The (40-1) face of Ge2Se3S [Cm] (outermost layer Se, subsurface S, from the bulk band edges) was studied in r2SCAN+rVV10, where its electron affinity equals 4.82 eV.
V(Mg) in CaMgB14 [Imma] was studied in HSE, where its transition level above valence band (+2/+1) equals 0.26 eV, its transition level below conduction band (+2/+1) equals 1.52 eV, its transition level above valence band (+1/0) equals 0.64 eV, its transition level below conduction band (+1/0) equals 1.13 eV, its transition level above valence band (0/-1) equals 0.83 eV and its transition level below conduction band (0/-1) equals 0.94 eV.
A randomly substituted solid solution of Cr0.5Mo0.5 [Im-3m] was studied in r²SCAN, where its mean sizes of spin moments in atomic spheres (Cr) equals 2.21 μB and its mean sizes of spin moments in atomic spheres (Mo) equals 0.69 μB.
Al(Sn) in orthorhombic perovskite SrSnO3 [Pnma] was studied in r2SCAN with HSE06 band edges (remark: further charges may be stable), where its transition level above valence band (0/-1) equals 1.11 eV and its transition level below conduction band (0/-1) equals 2.42 eV.
The (100) face of TaNbC [C2/m] (outermost layer TaNb, subsurface 2 C) was studied in r²SCAN, where its outer atoms move out from slab middle (Nb) equals -0.02 Å and its outer atoms move out from slab middle (Ta) equals -0.04 Å.
Pm(La) in La2SiO5 [C2/c] (Wyckoff position 8f (0.15, 0.12, 0.83)) was studied in r2SCAN with HSE06 band edges, where its unpaired electrons outside 4f shells (charge +3) equals 1, its unpaired electrons outside 4f shells (charge +2) equals 0.00, its unpaired electrons outside 4f shells (charge +1) equals 1 and its unpaired electrons outside 4f shells (charge 0) equals 0.00.
N(S) in BiPS4 [Ibca] (16f site at (0.07, 0.0, 0.66), most favorable growth conditions for the defect) was studied in r2SCAN+rVV10 with HSE06 band edges, where its formation energy with Fermi level in mid gap equals 2.07 eV.
Cu and Mo on each other's sites in CuMoO4-III [P-1] (charge: 0) was studied in r²SCAN, where its energy to exchange two nearby atoms equals 2.98 eV.
V(Te) in Bi2O2(TeO3) [Aem2] was studied in r2SCAN+rVV10 with HSE06 band edges (remark: further charges may be stable), where its zero phonon line (hole capture at charge -2) equals 1.60 eV, its relaxation energy (hole capture at charge -2) equals 0.82 eV, its mean phonon energy (hole capture at charge -2) equals 47 meV, its lower bound on the Huang Rhys factor (hole capture at charge -2) equals 17.3, its classical barrier to nonradiative capture (hole capture at charge -2) equals 0.19 eV and its emission peak if radiative (hole capture at charge -2) equals 0.78 eV.
Within r²SCAN, Ta as a dilute alloying solute in Cr2AlC MAX phase [P63/mmc] (remark: it replaces Cr; with a chemical potential of -0.06 eV for the replaced atom) is found to have a heat of solution from its element of -0.36 eV.
Within HSE, the (101) face of CoPO3F·3H2O [P-1] (outermost layer O, subsurface FH, from the bulk band edges) is found to have an electron affinity of 2.06 eV.
Within r²SCAN, the (10-14) face of InNb3(PO4)6 [R3] (outermost layer O (out of 3 O), subsurface O, 2 O, a half-occupied layer of P, O, a half-occupied layer of O and 2 P and, on the other side, outermost layer a half-occupied layer of O, subsurface O, 2 O, a half-occupied layer of P, 2 O (out of 3 O) and P2O) is found to have a mean surface energy of 1.27 J/m² and a mean tensile surface stress averaged over directions of 1.1 N/m.